r2SCAN+rVV10 run on GaTi2VO8 (space group Pc), (010) slab finished: χ (semilocal DFT) = 6.47 eV, semi-local DFT ionization potential (IP) = 8.69 eV
r2SCAN+rVV10 run on VTe4 (space group P4/mcc), (110) slab finished: χ (semilocal DFT) = 4.29 eV, semi-local DFT ionization potential (IP) = 4.54 eV
r2SCAN+rVV10 run on As2Te2Se (space group R-3m), (0001) slab finished: χ (semilocal DFT) = 4.24 eV, semi-local DFT ionization potential (IP) = 4.77 eV
r2SCAN run on Y3AlO6 (space group P21/c), (112) slab finished: χ (semilocal DFT) = 1.11 eV, semi-local DFT ionization potential (IP) = 6.52 eV